| crystal | case | theory | remark | result |
|---|---|---|---|---|
| clean copper (111) surface | reaction RuO4 → RuO4* (between the inhibitors) at a full inhibitor layer of butylphosphonic acid (bound by BuPO3H2 → PC4H10O3* + ½ H2; 5.4 per nm²), less one molecule per cell,, A = 1.48 nm², P = 10 Pa | transition-state theory on optB88-vdW//r²SCAN+rVV10 | not checked against measurements; from a constrained structure, not a true saddle; the adsorbed precursor is ionized, so this holds only at about one per cell; the inhibitors move aside, over an unknown barrier; the reference layer relaxed to a lower form; the top may be a constrained point on the way into the layer; with estimated vibrations | log10 of the rate constant of the reaction from the adsorbed state in s⁻¹ (250 °C) 4.3 |
| pristine (100) surface of TiN | reaction Ru(chd)(CO)3 → Ru(chd)(CO)2* + CO* (Ru(chd)(CO)3 = tricarbonyl(1,3-cyclohexadiene)ruthenium) at a full inhibitor layer of butanal (bound by butanal → C4H7O* + ½ H2; 5.6 per nm²), less one molecule per cell,, A = 1.78 nm², P = 10 Pa | transition-state theory on rev-vdW-DF2//r²SCAN+rVV10 | not checked against measurements; its electronic state is in doubt; with estimated vibrations | log10 of the rate constant of the reaction from the adsorbed state in s⁻¹ (250 °C) -8.5 |
| amorphous Al2O3 with 7.2 OH per nm² | reaction Mo(C6H6)2 → Mo(C6H6)* + C6H6 at a full inhibitor layer of bis(dimethylamino)dimethylsilane (bound by SiMe2(NMe2)2 + H* → SiC4H12N* + C2H7N; 1.8 per nm²), 1.11 nm² cell, gas at 10 Pa | transition-state theory on rev-vdW-DF2//r²SCAN+rVV10 | not checked against measurements; from a constrained structure, not a true saddle; one patch of a glass that a learned potential made; the slab has a lower form; with estimated vibrations | log10 of the rate constant of the reaction from the adsorbed state in s⁻¹ (250 °C) -2.6 |
| clean ruthenium (0001) surface | reaction HfCp(NMe2)3 → C11H22HfN3* + H* (by C-H scission; HfCp(NMe2)3 = (cyclopentadienyl)tris(dimethylamido)hafnium) at a full inhibitor layer of acetylacetone (enol) (bound by Hacac → C5H7O2* + ½ H2; 2.5 per nm²), less one molecule per cell,, A = 1.57 nm², P = 10 Pa | transition-state theory on optB88-vdW//r²SCAN+rVV10 | not checked against measurements; with estimated vibrations | log10 of the rate constant of the reaction from the adsorbed state in s⁻¹ (250 °C) 3.4 |
| amorphous Si3N4 with 4.3 NH2 and 4.3 NH per nm² | reaction RuCpEt(CO)2 → RuC9H10O2* (in which the surface's Si-N bond parts; RuCpEt(CO)2 = dicarbonyl(cyclopentadienyl)(ethyl)ruthenium) at a full inhibitor layer of acetylacetone (enol) (bound by Hacac + NH2* → C5H7O2* + NH3; 3.4 per nm²), less one molecule per cell,, 1.16 nm² cell, gas at 10 Pa | transition-state theory on optB88-vdW//r²SCAN+rVV10 | not checked against measurements; its edge-sharing tetrahedra may be unusually reactive; one patch of a glass that a learned potential made; the slab has a lower form; with estimated vibrations | log10 of the rate constant of the reaction from the adsorbed state in s⁻¹ (250 °C) -10.0 |
| amorphous WO3 with an OH density of 4.1 nm⁻², as a model of native W oxide | reaction O-H* + MoO2Br2 → O-MoOBr2(OH)*, A = 1.46 nm², P = 10 Pa | transition-state theory on HSE06-D3(BJ)//r²SCAN+rVV10 | r2SCAN+rVV10 missed its lab check on sticking probabilities; a lower path may exist; one patch of a glass that a learned potential made; with estimated vibrations | log10 of the rate constant of the reaction from the adsorbed state in s⁻¹ (250 °C) 9.1 |
| a-SiO2 (4.1 OH/nm²) | reaction [C2H3O2]* + Ru(C6H6)(chd) → [C2H3O2]Ru(C6H6)* + chd (Ru(C6H6)(chd) = (benzene)(1,3-cyclohexadiene)ruthenium) at a full inhibitor layer of acetic acid (bound by AcOH + OH* → C2H3O2* + H2O; 3.4 per nm²), less one molecule per cell,, A = 1.45 nm², P = 10 Pa | transition-state theory on rev-vdW-DF2//r²SCAN+rVV10 | not checked against measurements; from a constrained structure, not a true saddle; one patch of a glass that a learned potential made; the constraint may raise the top; the slab has a lower form; the true top may be higher; with estimated vibrations | log10 of the rate constant of the reaction from the adsorbed state in s⁻¹ (250 °C) -16.5 |
| amorphous Ta2O5 with 4.7 OH per nm² | reaction [C5H7O2]* + Hf(NMe2)4 → NMe2* + [C5H7O2]Hf(NMe2)3* (Hf(NMe2)4 = tetrakis(dimethylamido)hafnium) at a full inhibitor layer of acetylacetone (enol) (bound by Hacac + OH* → C5H7O2* + H2O; 3.1 per nm²), 1.27 nm² cell, gas at 10 Pa | transition-state theory on HSE06-D3(BJ)//r²SCAN+rVV10 | not checked against measurements; an unconfirmed saddle; one patch of a glass that a learned potential made; the slab has a lower form; with estimated vibrations | log10 of the rate constant of the reaction from the adsorbed state in s⁻¹ (250 °C) -10.9 |
| clean tungsten (110) surface | reaction thiophene → C4H3S* + H* (by C-H scission), A = 1.13 nm², P = 10 Pa | transition-state theory on optB88-vdW//r²SCAN+rVV10 | r2SCAN+rVV10 missed its lab check on sticking probabilities; with estimated vibrations | log10 of the rate constant of the reaction from the adsorbed state in s⁻¹ (250 °C) 4.9 |
| bare Mo(110) | reaction MoCl5 → MoCl4* + Cl* at a full inhibitor layer of 1-octanethiol (bound by OctSH → C8H17S* + ½ H2; 5.9 per nm²), 1.54 nm² cell, gas at 10 Pa | transition-state theory on optB88-vdW//r²SCAN+rVV10 | not checked against measurements; from a constrained structure, not a true saddle; the adsorbed precursor is ionized, so this holds only at about one per cell; the top may be a constrained point on the way into the layer; with estimated vibrations | log10 of the rate constant of the reaction from the adsorbed state in s⁻¹ (400 °C) -17.0 |
| a-HfO2 (6.7 OH/nm²) | reaction C4H12NSi* + H2O → C4H13NOSi + H* at a full inhibitor layer of bis(dimethylamino)dimethylsilane (bound by SiMe2(NMe2)2 + H* → SiC4H12N* + C2H7N; 1.7 per nm²), A = 1.19 nm², P = 10 Pa | transition-state theory on ωB97M-V//r²SCAN+rVV10 | r2SCAN+rVV10 missed its lab check on layers' densities and losses; one patch of a glass that a learned potential made; the saddle covers only part of the step; with estimated vibrations | log10 of the rate constant of the reaction from the adsorbed state in s⁻¹ (250 °C) -1.4 |
| a-TiO2 (4.1 OH/nm²) | reaction O-[C5H13O2Si]* + Hf(NMe2)4 → O-Hf(NMe2)3* + [C5H13O2Si]NMe2* (Hf(NMe2)4 = tetrakis(dimethylamido)hafnium) at a full inhibitor layer of trimethoxy(propyl)silane (bound by Si(nPr)(OMe)3 + H* → SiC5H13O2* + CH4O; 2.0 per nm²), less one molecule per cell,, A = 1.46 nm², P = 10 Pa | transition-state theory on rev-vdW-DF2//r²SCAN+rVV10 | not checked against measurements; an unconfirmed saddle; one patch of a glass that a learned potential made; with estimated vibrations | log10 of the rate constant of the reaction from the adsorbed state in s⁻¹ (250 °C) -5.2 |